Computed values

Formula, Space group, Case, Functional, Remark, Result
hafnium germanate, "Cmmm, orthorhombic", "+2% biaxial strain in (001), no Poisson relaxation", LDA, -, conduction-band effective mass 0.34 m0
ordered GaP0.5As0.25Sb0.25, "I-4, tetragonal", +0.8% equibiaxial strain in (110), PBEsol, -, hole effective mass m_h* harmonically averaged over directions 0.118 m0; E(ε) − E(0) 1.229 meV/atom; average of the two in-plane principal stresses (tension taken as positive) 1.201 GPa
MoReS4, "C2/m, monoclinic", -, LDA, doubtful: it includes the strain energy of another functional's geometry, formation energy per atom -0.86 eV per atom
ordered Mg0.25Zn0.75O, "P3m1, trigonal", -0.5% equibiaxial strain in (11-20), PBEsol, -, hole effective mass m_h* harmonically averaged over directions 0.615 m0; E(ε) − E(0) 0.394 meV/atom; average of the two in-plane principal stresses (tension taken as positive) -0.912 GPa